[HSE06 hybrid DFT] Cl dopant at the O site of amorphous Ga-Zn-O with cation ratio Ga:Zn = 5:1, averaged across sites (remark: a learned potential made the glass; not checked against measurements): reaction energy for filling the oxygen vacancy with ½Cl2 (charge state 0 → +1, Fermi level at the CBM, negative if favorable) = -0.38 eV